First-principles data

Crystal & System & Theory & Remark & Initial-state contribution to the O 1s binding energy shift from the average over O atoms in the defect-free film [eV] & O 1s binding energy shift in the initial-state approximation, relative to the same atom without the defect [eV] \\
\hline
amorphous InGaZnO4 of low density (5.53 g/cm³) & O atom (bonded to 2 In and 1 Zn; 2.72 Å from the defect) at interstitial H (charge +1; as a hydroxyl; nearest metals In at 2.6 Å, In at 2.6 Å, In at 2.7 Å, Ga at 2.8 Å and Ga at 2.8 Å) & r2SCAN meta-GGA & not checked against measurements; a learned potential made the glass; includes a lasting rearrangement of the glass; without the cell's charged background, about 0.2 eV higher per unit of positive charge; with the core hole its sign may differ & -0.01 & 0.12 \\